* Bi5Sb3S12 in Pm: r²SCAN ΔEf -0.38 eV/atom